Compound & Case & Method & Remark & Result \\
\hline
bare Co(0001) & reaction Ru(tmm)(CO)3 → Ru(tmm)(CO)2* + CO* (Ru(tmm)(CO)3 = tricarbonyl(trimethylenemethane)ruthenium), 0.84 nm² cell & RPBE//r2SCAN+rVV10 & not checked against measurements & ΔE, separated reactants → adsorbed products -0.33 eV \\
surface step NH$_3$* + O* → NH$_2$* + OH* on an Ru(0001) slab carrying 7.9 preadsorbed O atoms per nm² & in-plane cell area 1.02 nm² & RPBE//rev-vdW-DF2 & not checked against measurements & energy of reaction with all species adsorbed separately 0.75 eV \\
Si(100)-p(2×2) (bare surface, buckled dimers) & reaction SiH3Me → SiCH5* + H* (SiH3Me = methylsilane), A = 1.18 nm² per cell & rev-vdW-DF2//r2SCAN+rVV10 & not checked against measurements & ΔE, separated reactants → adsorbed products -1.70 eV \\
4H-SiC (11-20) surface with the remaining sites H-covered & reaction CH3* + H* → CH4(g) (recombinative desorption) at two bonded surface atoms (Si-CH3 and C-H), A = 1.07 nm² per surface cell & ωB97M-V//r2SCAN+rVV10 & not checked against measurements & ΔE to the non-interacting products (reaction energy) 2.88 eV; ΔE(ads. products), pre-desorption reaction energy 2.65 eV; product desorption energy 0.23 eV \\
reaction C2H2* → 2 CH* on Ni/Si-terminated NiSi(010) (axes b < a < c) & - & optB88-vdW//rev-vdW-DF2 & not checked against measurements & energy of reaction with all species adsorbed separately -0.01 eV \\
amorphous SiO$_2$ film surface with an areal OH density of 4.1/nm² & reaction OH* + PhPO3H2 → C6H6O3P* + H2O (PhPO3H2 = phenylphosphonic acid), A = 1.45 nm² per cell & ωB97M-V//r2SCAN+rVV10 & not checked against measurements; one patch of a glass that a learned potential made; the slab has a lower form & ΔE, separated reactants → adsorbed products -1.34 eV; overall reaction energy, separated reactants to separated products -0.68 eV; reaction energy from the separated reactants to the separated products, with the surface annealed -0.96 eV; by-product desorption energy 0.66 eV \\
bare Cu(111) & reaction Si(nBu)(OH)3 → C4H11O3Si* + H* (by O-H scission; Si(nBu)(OH)3 = butyltrihydroxysilane), 0.88 nm² cell & r2SCAN+rVV10 & not checked against measurements & ΔE, separated reactants → adsorbed products -1.49 eV \\
*CH$_2$CHC(O)CHCCC → *CH$_2$CC(O)CHCCC + *H over Ir(211) & - & rev-vdW-DF2 & not checked against measurements & energy of reaction with all species adsorbed separately 0.08 eV \\